Simulation summary

free-standing wz-ZnO(0001) (bulk space group P6_3mc, thickness of 6 cation layers), (2×2) surface cell, NH₂⁻ on the positive face and H⁺ on the negative face, 3 of each added per 36 Å² | r²SCAN+rVV10 (remark: not checked against measurements; the relaxation didn't fully converge) | mean bond length of NH2 bound to 2 cations (at the polarization's positive face): 2.08 Å | mean Bader charge of NH2 bound to 2 cations (at the polarization's positive face): -0.53 e | mean bond length of O bound to 4 cations (at the polarization's positive face): 2.02 Å | mean Bader charge of O bound to 4 cations (at the polarization's positive face): -1.23 e